First-principles data

r2SCAN run on W-Ni-Rh compound WNi6Rh (#139) finished: 400–700 nm absorption cross section per volume of a sphere in water in the small-particle limit = 9.4 μm²/μm³, 700–1350 nm absorption cross section per volume of a sphere in water in the small-particle limit = 2.8 μm²/μm³
r2SCAN run on gadolinium oxyselenide (#194) finished: ab-plane hole mass = 0.78 mₑ, c-axis hole effective mass = 4.0 mₑ
r2SCAN run on Sr2ZrRh4Sb3 (P-4m2) (remark: metallic, and in good metals electrons carry most of the heat) finished: bulk-to-shear modulus ratio = 3.01, v_l = 4.43 km s⁻¹, transverse sound velocity = 2.13 km s⁻¹, mean sound speed = 2.39 km s⁻¹, Debye temperature = 255 K, theoretical minimum κ_L = 0.62 W/m-K
r2SCAN+rVV10 run on Hg2SnF6 (mercury tin fluoride) (#2) finished: calculated smallest valence-to-conduction band separation at the same k-point = 3.09 eV, calculated SOC-corrected band gap = 2.63 eV
r2SCAN+rVV10 run on tellurium disulfide (#5) finished: Te 5s electron count per atom (filled states) = 1.9, mean energy of the filled tellurium 5s states measured from the valence band edge = -10.78 eV, Te 5p electron count per atom (filled states) = 3.7, mean energy of the filled tellurium 5p states measured from the valence band edge = -2.84 eV, S 3p electron count per atom (filled states) = 4.2, mean energy of the filled sulfur 3p states measured from the valence band edge = -3.73 eV
r2SCAN run on Ba2SrCrN4 (Pmmn) finished: volume = 18 A^3/atom
r2SCAN run on Ti7TaN8 (titanium tantalum nitride) (#225) finished: volume = 10 A^3/atom
r2SCAN run on Hf3Ge (P42/n) (remark: metallic, and in good metals electrons carry most of the heat) finished: bulk-to-shear modulus ratio = 1.89, v_l = 4.22 km s⁻¹, transverse sound velocity = 2.35 km s⁻¹, mean sound speed = 2.62 km s⁻¹, Debye temperature = 286 K, theoretical minimum κ_L = 0.67 W/m-K